Task: estimate the r2SCAN meta-GGA result for Al$_{2}$RuNi(210) surface [Fm$\bar{3}$m] (ISPIN = 1).
Answer: surface energy 2.47 J/m2